Computed values

Task: estimate the r2SCAN result for B3 Co1 Fe3 [Cmcm].
Answer: formation energy from the elements -0.21 eV/atom

Q: What does r2SCAN give for Gd1 In1 O2 [Pmmn]?
A: The formation energy from the elements is -2.49 eV/atom.

Task: estimate the r2SCAN+rVV10 result for Ag4 Mn1 O3 S1 [P-3m1].
Answer: cell volume per atom 17.3 Å³/atom

Q: What does r2SCAN give for the (111) surface of Cu4TeSe5 [Pmmn]?
A: The surface energy per unit area is 0.27 J/m^2.

Q: What does r2SCAN give for the Mn16 Nb7 Sn8 Ta1 (012) surface [Pmm2]?
A: The surface energy per unit area is 1.34 J/m^2.

Task: estimate the r2SCAN+rVV10 result for Nb2 O3 V1 [P4/mmm] (remark: the magnetic order is undecided).
Answer: magnetization M 0.00 μ_B/atom

Q: What does r2SCAN give for Cu4 Ga1 Mn1 [P-3m1]?
A: The magnetization M is 0.00 μ_B/atom.

Q: What does r2SCAN+rVV10 give for 2H-VS2 [P63/mmc]?
A: The cell volume per atom is 17.6 Å³/atom.

Q: What does r2SCAN give for Ga5 Ge2 [Pnma]?
A: The cell volume per atom is 24.4 Å³/atom.

Q: What does r2SCAN, with a whole hole give for Al1 Co5 Si2 [Immm] (element: Si, hole: whole)?
A: The X-ray absorption cross section at the first maximum of the silicon K edge in the full-core-hole approximation is 0.260 Mb.

Q: What does r2SCAN give for Cu1 Ge1 In2 O6 [Ibca]?
A: The cell volume per atom is 11.5 Å³/atom.

Task: estimate the HSE06+D3 result for Be3 F12 O16 Se1 Te8 [P1].
Answer: theoretical VBM–CBM gap 4.28 eV